Ti replacing Al at the coincidence interface of IrAl(110) with O-terminated α-quartz SiO2(0001) (one solute atom per 1.27 nm², matched at 10:6 surface cells, rotated by 0°, SiO2 strained by 1.4% and -0.6%) was studied in DFT-r2SCAN (remark: this method missed its lab check; an idealized interface, with no sites tried inside the SiO2; the partner has distorted; the host has moments that may be an artifact; the conductor would break within itself first; the fracture surfaces are metastable; the bare oxygen-rich face may have a lower form), where its ΔW_sep per solute atom (Rice-Wang), solute on the IrAl fracture surface, negative for embrittlement equals 0.54 eV and its change in ideal work of separation per unit area on solute segregation, solute remaining on the IrAl surface equals 0.07 J m-2.

Nb_Zr in cubic zirconium nitride (space group No. 225) was studied in DFT-r2SCAN, where its q_Bader(Nb) equals 1.60 e, its magnetic moment on the Nb atom equals 0 μB, its relaxation volume ΔV_rel equals -2.7 Å³ and its minimum Nb-N distance equals 2.30 Å.

Within RPBE on r2SCAN geometries, vacancy-mediated migration of Ti in hexagonal osmium (space group No. 194) (on Os's site, paired with a vacancy of Os) (remark: the same calculation in r2SCAN missed its lab check on differences between solutes) is found to have a diffusion activation energy at the equilibrium vacancy concentration of 5.96 eV and an activation energy of diffusion at a fixed vacancy concentration of 2.88 eV.

Within DD-PBE0 on HSE06 geometries, the Si_Ge–N_Ge complex in diamond-cubic germanium (at the measured lattice, charge 0, spin 1/2, about Cs symmetry, nucleus: Ge with 4 Ge at 2.45 Å, 6.16 Å from the atom with the most spin) is found to have a spin-up minus spin-down electron count in the atom's Voronoi cell of 0.021 electrons.

the reaction Si2H6* + Cl* → SiH3SiH2* + HCl* on Ni/Si-terminated NiSi(111) precovered with 6.9 Cl per nm² (1.16 nm² cell) was studied in optB88-vdW//rev-vdW-DF2 (remark: the same calculation in rev-vdW-DF2 missed its lab check on clean surfaces' barriers; the surface itself rearranges; it binds differently on the clean surface), where its difference in gas-referenced transition-state energy between the covered and clean surfaces (covered − clean) equals 0.90 eV.

Within DFT-PBEsol, substitutional Mo on the Ta site at the 1/2⟨111⟩ 71° mixed dislocation in cubic tantalum (space group No. 229) (Burgers vector 1/2⟨111⟩, line along ⟨111⟩, glide plane (110), one defect per 8.5 Å of line) (remark: the same calculation in r2SCAN missed its lab check) is found to have a dislocation binding energy Eb (Eb > 0 means attraction) of 0.12 eV.

Within DFT-r2SCAN, a Zn atom (bonded to 6 O; to 5 O without the defect; 3.75 Å from the defect) at interstitial H (charge -1; as a hydroxyl; nearest metals Ga at 2.3 Å, In at 2.6 Å, In at 2.8 Å, In at 2.8 Å and Ga at 3.0 Å) in amorphous mixed oxide of indium, gallium and zinc in the atomic proportions 3:1:2 (remark: such values missed their lab check; a learned potential made the glass; it may ionize in a larger cell; metals trap two of the electrons, and in HSE06 such forms are almost never as stable as charge +1) is found to have a nuclear quadrupole coupling constant C_Q of ⁶⁷Zn of -24.7 MHz and a quadrupolar asymmetry parameter ηQ of 0.65.

Fe_Ta in trigonal ditantalum nitride (space group No. 162) (rich limits set by the pure elements or spontaneous vacancies, ignoring other compounds) was studied in DFT-r2SCAN (remark: not checked against measurements), where its defect formation energy of dissolved Fe, Ta-rich chemical potentials, bulk Fe reference equals 1.98 eV and its defect formation energy of dissolved Fe, N-rich chemical potentials, bulk Fe reference equals 0.44 eV.

a single oxygen vacancy near the interface between (100)-oriented orthorhombic Hf0.5Zr0.5O2 and the amorphous Al2O3 beneath it (3.4 Å into the amorphous Al2O3 from interface 1, at a site bonded to 3 Al) was studied in DFT-r2SCAN (remark: one site in one model; a metastable level in HSE06; the same calculation in HSE06 missed its lab check), where its defect charge transition energy (+1/0) above the valence band edge of orthorhombic Hf0.5Zr0.5O2 equals 3.27 eV.

the reaction CH3C(CH)C(CH2)CH3* → CH3C(CH)C(CH)CH3* + H* on Al/Ru-terminated RuAl(110) was studied in rev-vdW-DF2 (remark: this method missed its lab check), where its barrier height from the adsorbed reactant to the transition state equals 0.41 eV.

a single Al adatom on Si(100)-(2×1):Cl (1 Cl per Si dimer atom) was studied in r2SCAN+rVV10 (remark: this method missed its lab check on metal adatoms; a lower site may have been missed; probably depends on the cell's size; one such structure, met by chance), where its Ead from the free atom, after surface incorporation or rearrangement equals -2.498 eV.

GaN (P63mc) with Sn on 1.39% of the N sites (6.1×10²⁰ cm⁻³) (periodic array of neutral dopants, at the undoped r2SCAN lattice, no spin-orbit coupling) was studied in LAK on r2SCAN geometries (remark: not checked against measurements), where its total spin moment per impurity equals 1 μB, its on-site magnetic moment of tin equals 0.33 μB and its local magnetic moment on the neighbors of Sn equals 0.15 μB.

Within HSE06 + transition-state theory with r2SCAN prefactors, interstitial H in amorphous Ga-Zn oxide (Ga:Zn = 1:1) (162-atom sample no. 8) (remark: a learned potential made the glass; the activation energy is too high, to judge by measurements) is found to have a log10 D (cm²/s) at 100 °C, q = +1 of -15.6.

Fe_i in zincblende Ge0.5Si0.5 (ordered model, charge +1, 3 unpaired electrons) was studied in DFT-r2SCAN (remark: rough, as its electronic state depends on the k-points), where its smallest eigenvalue of the on-site force-constant matrix of Fe equals 3.8 eV/Å², its Fe self-force constant in the principal direction of intermediate stiffness equals 3.9 eV/Å² and its Fe self-force constant along the stiffest principal axis equals 6.9 eV/Å².

A Ga atom (neighbours O at 1.83, 1.83 and 1.85 Å; H at 1.60 Å; nearest metal Ga at 2.69 Å; 1.6 Å from the defect) at interstitial H (charge -1; as H on metal; nearest metals Ga at 1.6 Å, Ga at 2.0 Å, Ga at 3.1 Å, Ga at 3.6 Å and Ga at 3.6 Å) in amorphous form of Ga2O3 was studied in HSE06 ΔSCF on r2SCAN geometries (remark: not checked against measurements; a learned potential made the glass; usually not the lowest form at this charge; without the cell's charged background, about 0.2 eV higher per unit of positive charge), where its Ga 2p core-level binding energy shift relative to the Ga average in the defect-free film equals -0.49 eV.

Within ωB97X-D3(BJ), the transition state of the gas-phase protolysis ReCl5 + H2O2 → Re(OOH)Cl4 + HCl (triplet path) is found to have an incipient H–Cl bond distance of 1.46 Å and a Mayer bond order of the forming H-Cl bond of 0.64.